Computed values

Compound & Space group & Case & Theory & Remark & Result \\
\hline
H-covered Ru(0001) (θ = 1 ML, fcc sites) & - & surface Ru atom (bonded to 2 H and 9 Ru, and to Zr of the adsorbate; level with the adsorbate-free surface's top heavy atom; one of 2 alike) beside intact adsorbed Zr(NMe2)4, at a coverage of 0.99/nm² & r2SCAN on r2SCAN+rVV10 geometries & partly dissociated, with a bond stretched by over 18%; a bond of the surface opens & ground-state partial charge on Ru from Bader analysis -0.07 e; Bader charge of Ru with the core hole (hole charge included) -0.35 e \\
aqueous [Ni(CH4N2O)(H2O)5]²⁺ & - & octahedral, triplet, ligand bound by 1 carbonyl O; ligand, in any protonation state: urea & B3LYP-D4/C-PCM with no outer waters & - & bond length from Ni to the ligand's carbonyl O 2.035 Å; shortest Ni–O(water) distance 2.087 Å; Ni–H2O bond length (max) 2.104 Å \\
tBuOH adsorbed on bare α-Al2O3(0001) & - & coverage 0.73 per nm², intact & r2SCAN+rVV10 & - & adsorption-induced deformation energy of the surface 0.32 eV; ΔE$_{def}$ of the adsorbate 0.07 eV; interaction term of the adsorption energy, with adsorbate and surface in their deformed geometries -2.27 eV; nonlocal vdW term of the adsorption energy -0.31 eV \\
BHCl* → BCl* + H* on Mo(110) & - & - & harmonic transition-state theory on rev-vdW-DF2 & this method missed its lab check on barriers & base-10 logarithm of the forward reaction rate constant in s⁻¹ at 200 °C 11.1; base-10 logarithm of the forward reaction rate constant in s⁻¹ at 300 °C 11.5; base-10 logarithm of the forward reaction rate constant in s⁻¹ at 400 °C 11.7; log10 of the reverse reaction rate per site in s⁻¹ at unit coverages and 300 °C 9.9 \\
surface reaction Rh(CH$_{2}$CHCH$_{2}$)$_{3}$* + O* ⟶ Rh(CH$_{2}$CHCH$_{2}$)$_{2}$(CH$_{2}$CHCH)* + OH* on the Rh(111) slab & - & - & r2SCAN+rVV10//rev-vdW-DF2 & the same calculation in rev-vdW-DF2 missed its lab check; a lower path, on which other bonds change too, may exist; the slab's lower magnetic state isn't used & energy barrier measured from the isolated adsorbed reactants 0.81 eV \\
gaseous MoH5 & - & name: molybdenum pentahydride & binary-encounter-Bethe (BEB) theory on Hartree-Fock orbitals with an ωB97M-V threshold & not checked against measurements; Hartree-Fock's electronic state may differ from DFT's & electron-impact TICS at 70 eV 7.54 Å²; electron-impact TICS at 100 eV 7.19 Å²; electron-impact TICS at 200 eV 5.58 Å²; electron-impact TICS at 500 eV 3.23 Å²; electron-impact TICS at 1000 eV 1.95 Å² \\
BN adsorbate on the Ni/Si-terminated NiSi(111) facet & - & - & r2SCAN+rVV10//rev-vdW-DF2 & the same calculation in rev-vdW-DF2 missed its lab check & formation energy referenced to gas-phase BH$_{3}$, NH$_{3}$ and H$_{2}$ -1.27 eV \\
Nb2AlC MAX phase & P63/mmc & - & r²SCAN & not checked against measurements & resistivity–mean free path product for transport along a, constant-λ approximation 9.93 ×10⁻¹⁶ Ω m²; c-axis ρ₀λ figure of merit in the constant-mean-free-path approximation 42.0 ×10⁻¹⁶ Ω m²; product of bulk resistivity and electron mean free path, averaged over current directions, with constant mean free path 13.3 ×10⁻¹⁶ Ω m² \\
addition channel of the gas-phase WO$_{2}$Cl$_{2}$ + NH$_{3}$ reaction leading to W(NH$_{2}$O)(OH)Cl$_{2}$ & - & - & CCSD(T)//ωB97X-D3(BJ) & not checked against measurements; DFT didn't confirm the whole path; part of the path wasn't followed, so the barrier may be higher; strong spin-orbit coupling is left out; its basis overbinds saddles with such heavy atoms, so the barrier is probably too low & 298 K enthalpy of the transition structure for elementary step 2 of 2 on the singlet PES relative to infinitely separated reactants 403.9 kJ/mol \\
I_ad on free-standing ML 2H-WS$_{2}$ & - & - & r2SCAN+rVV10 & - & charge state with the lowest formation energy at midgap E$_{F}$ 0.00 e \\
the aqueous cleavage of the Al-O bond of Al(OH)2(H2O)-OSi(OH)3 (a cluster model of a silicate of Al) by F⁻ & - & 3 further explicit waters, etchant at 1 mol/L, a path on which the metal first binds the new group & PBE0-D3(BJ)/SMD//B3LYP-D4 & this method missed its lab check; includes the metal's uptake of water; the metal may hold too few waters; forms with a further bridge, which can be much lower, were left out & free energy of the pre-reaction complex with respect to the isolated reactants at 25 °C -21.0 kJ/mol; ΔG of TS1 for Al-F bond formation at 25 °C with respect to the separate reactants 13.5 kJ/mol; ΔG for forming the first intermediate, with the bond unbroken and a new non-water ligand on the metal, from the separate reactants at 25 °C -57.4 kJ/mol; TS2 free energy vs. free reactants (2 H transfers, 25 °C) 7.8 kJ/mol; Gibbs free energy of the second intermediate (bond intact, new non-water ligand on the metal) relative to the separated reactants at 25 °C -9.9 kJ/mol; relative Gibbs energy of the post-reaction complex (25 °C, separated reactants as zero) -37.3 kJ/mol \\
clean tungsten (110) surface & - & reaction HfCp(NMe2)3 → C11H22HfN3* + H* (by C-H scission; HfCp(NMe2)3 = (cyclopentadienyl)tris(dimethylamido)hafnium) at a full inhibitor layer of benzotriazole (bound by benzotriazole → C6H5N3*; 2.0 per nm²), 1.48 nm² supercell, gas pressure 10 Pa & transition-state theory on optB88-vdW//r2SCAN+rVV10 & not checked against measurements; a product has no bond to the surface, and might desorb; an unconfirmed saddle; assumes that the H is carried off; with estimated vibrations & log10 of net reaction events per site per second at 150 °C, disregarding competing reactions -4.4; log10 of net reaction events per site per second at 250 °C, disregarding competing reactions -4.8; log10 of net reaction events per site per second at 350 °C, disregarding competing reactions -5.1 \\
P21/c HfO$_{2}$ with 12.5% of the cations replaced by Lu, charge-balanced by O vacancies at 3.12% site concentration & - & zero external stress, random alloy modelled by one Hf$_{28}$Lu$_{4}$O$_{62}$ SQS & r²SCAN & not checked against measurements & average high-frequency dielectric constant ε$_{∞}$ 4.41 \\
Si in place of one Ti atom 1.3 Å below the Al-terminated γ-TiAl(110) surface & - & indices of the four-atom cell & BEEF-vdW on rescaled rev-vdW-DF2 geometries & the same calculation in rev-vdW-DF2 missed its lab check on pure metals & energy to replace one titanium atom with silicon using the elemental solids as reservoirs -0.13 eV; impurity segregation energy, E(this site) − E(same site type 4.2 Å deep) -0.20 eV \\
non-crystalline In-Ga oxide of metal composition In:Ga = 1:1 & - & O atom (bonded to 3 In and 1 Ga; to 3 In without the defect; 3.60 Å from the defect) at an O vacancy (charge 0; the missing O was bonded to 1 In and 2 Ga; nearest metals Ga at 1.6 Å, In at 2.2 Å, Ga at 3.1 Å, Ga at 3.7 Å and In at 3.8 Å) & LAK on r2SCAN geometries & such values missed their lab check; a learned potential made the glass & ¹⁷O C_Q -4.03 MHz \\
Σ51 (117)[1-10] symmetric tilt grain boundary in rock-salt ZrN & - & - & RPBE & not checked against measurements & excess energy of the grain boundary per unit area 2.022 J m⁻² \\